Simulation summary

Within r2SCAN+U, with Gd³⁺ and U = 5 eV, LiGd<sub>4</sub>H<sub>3</sub>Br<sub>8</sub> [Pm] (U: 5, valence: 3) is found to have a position of the highest occupied 4f level (r2SCAN+U) of -9.6 eV and a lowest-lying empty 4f level position calculated with r2SCAN + Hubbard U of 1.9 eV.